First-principles data

formula & space group & system & method & remark & result \\
\hline
CsBiF4 & P21 & - & rev-vdW-DF2 & - & enthalpy of formation -2.65 eV atom⁻¹ \\
LiBaLaCl6 & P3 & - & r²SCAN+rVV10 & - & low-frequency dielectric constant 13.6 \\
wolframite-type gallium niobate & - & - & r²SCAN+rVV10 & - & density 5.96 g/cm3; energy above the convex hull of competing phases -21 meV/atom; cohesive energy 6.16 eV atom⁻¹ \\
Na2ThTi3O9 & P-3c1 & - & DFT (r2SCAN) & without LO-TO splitting & highest-frequency Γ mode without LO–TO splitting 845 cm⁻¹ \\
CuAlSi & F-43m & - & DFT (LDA) & - & enthalpy of formation -0.14 eV atom⁻¹ \\
Sr2(S2O7)(SO4) & P1 & - & r²SCAN+rVV10 & - & net magnetic moment μ 0.00 μB per atom \\
lithium barium hydride (LiBaH3) & Pm-3m & - & r²SCAN+rVV10 & - & enthalpy of formation -0.65 eV atom⁻¹ \\
SnO & Cmcm & gap: HSE06, wavelength: 589, thickness: 500 & r²SCAN+rVV10 with independent particles and HSE06's gap & - & independent-particle electronic dielectric constant 4.88 \\
potassium hexafluoroprotactinate(V) (KPaF6) & Fm-3m & - & DFT-PBEsol & - & enthalpy of formation -3.61 eV atom⁻¹ \\
Sc3Ru2Ag3 & P4/mmm & - & DFT (r2SCAN) & - & density 7.88 g/cm3; energy above the convex hull of competing phases -1 meV/atom; cohesive energy 4.59 eV atom⁻¹; density of states at the Fermi level 0.34 per eV per atom \\
Cs2RbGaF6 & Fm-3m & - & hybrid DFT (HSE06) & - & calculated lowest direct bandgap 8.50 eV \\
SrPdSi & P213 & - & PBEsol with the coupling to phonons & - & linear specific heat coefficient 1.72 mJ/(mol K²) \\